First-principles data

Q: What does DFT-r2SCAN give for Sn replacing P (Sn_P) in Sc6P2As3Sb (C2/m, no. 12) (sublattice concentration 1/6)?
A: The density of states within about 0.4 eV of the Fermi level is 0.199 states/eV per atom.

Task: estimate the optB88-vdW result for CsF2 (I4/mmm, no. 139).
Answer: density of states within about 0.4 eV of the Fermi level 0.601 states/eV per atom

Task: estimate the DFT-r2SCAN result for HfTa4N4 (I4/m).
Answer: density of states within about 0.4 eV of the Fermi level 0.375 states/eV per atom

Task: estimate the DFT-PBEsol result for In replacing Zn (In_Zn) (next to 2 Cu and 10 Zn) in CuZn8 (I4/mmm, no. 139) (sublattice concentration 1/24).
Answer: density of states within about 0.4 eV of the Fermi level 0.320 states/eV per atom

Task: estimate the DFT-PBEsol result for Ge substituting for Al in LaGaAl (P63/mmc) (1 in 8).
Answer: density of states within about 0.4 eV of the Fermi level 0.620 states/eV per atom

Q: What does DFT-HSE06 give for NbWSe3Te (P3m1, no. 156)?
A: The density of states within about 0.4 eV of the Fermi level is 0.397 states/eV per atom.

Q: What does DFT-r2SCAN give for Mo replacing vanadium (Mo_V) (site 1 of 2) in Ta2NbV2N5 (P3m1, no. 156) (sublattice concentration 1/8)?
A: The density of states within about 0.4 eV of the Fermi level is 0.108 states/eV per atom.

Q: What does DFT-HSE06 give for Cd replacing Pd (Cd_Pd) in Sc4PdNi2Cu (R-3m, no. 166) (sublattice concentration 1/4)?
A: The density of states within about 0.4 eV of the Fermi level is 0.522 states/eV per atom.

Q: What does DFT-r2SCAN give for Si replacing Ga (Si_Ga) (site 2 of 4) in Sr3Ga8 (C2/m, no. 12) (sublattice concentration 1/24)?
A: The density of states within about 0.4 eV of the Fermi level is 0.318 states/eV per atom.

Task: estimate the DFT-PBEsol result for AgCuSb (P4/nmm, no. 129).
Answer: density of states within about 0.4 eV of the Fermi level 0.303 states/eV per atom

Task: estimate the MS0 result for Ti5NbC2 (Pm, no. 6).
Answer: density of states within about 0.4 eV of the Fermi level 0.749 states/eV per atom

Q: What does DFT (LDA) give for HfZr3C2 (P-3m1, no. 164)?
A: The density of states within about 0.4 eV of the Fermi level is 0.826 states/eV per atom.

Task: estimate the DFT-r2SCAN result for AuTeSe (P2/c, no. 13).
Answer: density of states within about 0.4 eV of the Fermi level 0.303 states/eV per atom

Task: estimate the DFT-HSE06 result for Hf substituting for Y in Y2CoIn8 (Cmmm) (1 in 6).
Answer: density of states within about 0.4 eV of the Fermi level 0.329 states/eV per atom

Q: What does DFT-r2SCAN give for a neutral Si monovacancy (V_Si) in Ni5Ga2Si (I4/mmm, no. 139) (32 atoms/cell) (remark: doubtful: the average over energy may be far from the value at the Fermi level itself, and can even change the other way)?
A: The density of states within about 0.4 eV of the Fermi level is 0.772 states/eV per atom.

Task: estimate the v2-sregTM result for Mn2Ru2Rh2SiGe (P-4m2).
Answer: density of states within about 0.4 eV of the Fermi level 0.506 states/eV per atom, spin polarisation near the Fermi level 92.08 % and largest spin moment on one atom 3.449 μB